Simulation summary

We ran r2SCAN+rVV10 on BiSnAu2Ba (I-4m2, #119) and found that its ratio of absorption cross-section to particle volume for a small sphere suspended in water at wavelengths of 400 to 700 nm is 24 μm²/μm³ and its ratio of absorption cross-section to particle volume for a small sphere suspended in water at wavelengths of 700 to 1350 nm is 4.2 μm²/μm³. When W3ThCs2O12 (R-3m, #166) is calculated with DFT-HSE06, the computed direct band gap is 3.50 eV, the computed band gap in the presence of spin-orbit coupling is 3.17 eV and the computed SOC-corrected minimum direct gap is 3.17 eV. We ran r2SCAN+rVV10 on C14H19BrO4 (P2_1, #4) and found that its enthalpy of formation is -0.27 eV/atom. When C15 Co2Lu is calculated with r2SCAN with spin–orbit coupling, the orbital moment per Lu atom (M ∥ a) is -0.015 μB and the orbital moment per Co atom (M ∥ a) is 0.090 μB. When KNi3(PO4)(P2O7) (P21/c) is calculated with r2SCAN+U, the Bader partial charge averaged over K sites is 0.89 e, the Bader partial charge averaged over Ni sites is 1.41 e, the Bader partial charge averaged over P sites is 3.85 e and the Bader partial charge averaged over O sites is -1.52 e. When LaCoIn2Te (P4/mmm) is calculated with r2SCAN+rVV10, the perceptual lightness L* is 73, the color coordinate a* is 1, the color parameter b* is -5 and the metric chroma C*ab is 5. When Zn4Au3Ir (P4/mmm, #123) is calculated with DFT-r2SCAN (remark: metallic, and in good metals electrons carry most of the heat), the K/μ is 4.15, the longitudinal wave velocity is 3.74 km s⁻¹, the vt is 1.60 km s⁻¹, the mean sound velocity vm is 1.81 km s⁻¹, the ΘD is 218 K and the κph,min is 0.63 W/m-K. When LaP3O9 (C222_1, #20) is calculated with DFT-r2SCAN, the r²SCAN bandgap excluding SOC is 5.55 eV.